Simulation summary

When SrAg2Al3 in P6/mmm (on the lattice of SrPd2Al3) is calculated with hybrid DFT (HSE06), the density of states N(E) averaged over approximately E_F ± 0.2 eV is 0.255 states/eV per atom.
We ran DFT (LDA) on 3R-MoSe₂ in R3m (+1.5% uniaxial strain along [1-100]) and found that its lowest zone-center optical phonon frequency (negative if imaginary) is 166.7 cm^-1.
When ScZn₂SbO₆ in R3 is calculated with hybrid DFT (HSE06), the calculated minimum direct energy gap is 4.533 eV.
We ran DFT-PBEsol on ScAlN₂ in Pmc2₁ (+1.5% uniaxial strain along [010], other dimensions held) and found that its calculated minimum direct energy gap is 2.170 eV.
We ran rVV10 on Au9InSb2 in P-3m1 and found that its formation energy is 0.02 eV per atom.
We ran PET-OMAD-S (machine-learned potential) on MgZr3N in Pmmm (-3.6% uniaxial strain along [100], other dimensions held) and found that its lowest zone-center optical phonon frequency (negative if imaginary) is 138.5 cm^-1.
When Sn₃Ge₅ in P-4m2 (-0.75% biaxial strain in the (110) plane) is calculated with HISS (remark: doubtful), the calculated energy band gap is 0.35 eV.
We ran DFT-PBEsol on CaAl₂La in Fm-3m and found that its calculated energy band gap is 0.00 eV.